Simulation summary

[r2SCAN with HSE06 band edges] interface between Mo₃Si and ZnSe(110) (remark: this method failed a lab check: a barrier's change between two contacts on one III–V crystal; this method failed a lab check: a barrier's change between two nitrides or other such compounds on Si or Ge): electron barrier = 1.08 eV, hole barrier = 1.21 eV
[r2SCAN with HSE06 band edges] interface between NiSi and ZnTe(001) (remark: this method failed a lab check: a barrier's change between two contacts on one III–V crystal; this method failed a lab check: a barrier's change between two nitrides or other such compounds on Si or Ge): electron barrier = 1.31 eV, hole barrier = 0.65 eV
[r2SCAN+rVV10 with HSE06 band edges] Cu(111)/polar orthorhombic hafnia-structured HfO₂(210) interface: electron barrier = 2.65 eV
[r2SCAN with HSE06 band edges] interface between Gd and GaSb(110) (remark: this method failed a lab check: a barrier's change between two contacts on one III–V crystal; this method failed a lab check: a barrier's change between two nitrides or other such compounds on Si or Ge; 4f levels left out): electron barrier = 0.39 eV, hole barrier = 0.15 eV